With r²SCAN on r²SCAN+rVV10 geometries, we obtain for a slab model of the orthorhombic Pca21 HfO2 (100) surface (free-standing, 6 cation layers) (polar axis c, with 2 H2O taken up on each face per 25 Å² cell) (remark: the same calculation in r2SCAN+rVV10 missed its lab check) a surface energy (mean of both faces, relative to the crystal and free H2O at 0 K) of -0.1 J/m2 and an energy change from the bare film (per H2O taken up, negative if favorable) of -1.421 eV.

With HSE06 on r²SCAN+rVV10 geometries, we obtain for a slab model of the orthorhombic Pca21 Hf0.5Zr0.5O2 (010) surface (free-standing, 6 cation layers) (polar axis c, Hf and Zr in alternate planes, 1×2 cell, bare) (remark: not checked against measurements; it may have no barrier to the lower form; only metastable) a surface energy (mean of both faces) of 1.8 J/m2, an energy relative to the bulk monoclinic (P21/c) phase of 571.6 meV per cation and a magnitude of the difference between its faces' vacuum levels of 0.00 eV.

With one-shot HSE06 on r²SCAN+rVV10 orbitals and geometries, we obtain for a slab model of the orthorhombic Pca21 ZrO2 (111) surface (free-standing, 2 cation layers) (polar axis c, with 1 × (OH⁻ added on the positive face and H⁺ added on the negative face) per 46 Å² cell) (remark: not checked against measurements) a surface energy (mean of both faces, relative to the crystal and free H2O at 0 K) of 0.9 J/m2, an energy relative to the bulk monoclinic (P21/c) phase and free H2O at 0 K of 712.3 meV per cation, an energy of the crystal that it was cut from relative to the bulk monoclinic (P21/c) phase of 62.4 meV per cation and an energy change from the bare film (per pair of charges put on the faces, taking up H2O, negative if favorable) of -1.266 eV.